DFT results

AM05 predicts that Sc2Mo2Cr7Co (#4) (mid pair) has an average DOS within approximately ±0.4 eV of the Fermi level of 1.077 states/eV per atom.